DFT results

r²SCAN predicts that RbPO₃ [Pnma] has a mh* along b of 3.6 m₀, a hole effective mass along the c axis of 13 m₀ and a mh* along a of 14 m₀. r2SCAN+rVV10 predicts that Cs2TiI5Br [I4mm] has a hole effective mass mh* in the (001) plane of 0.85 m₀ and a hole effective mass along the c axis of 2.1 m₀. r2SCAN+rVV10 gives YIn₃Se₄ [R3̄m] a hole effective mass mh* in the (001) plane of 0.78 m₀ and a hole effective mass along the c axis of 0.089 m₀. r2SCAN+rVV10 predicts that Cs₂U₃Se₈ [C2/m] has a mh* along b of 0.44 m₀ and a hole effective mass along the c axis of 19 m₀.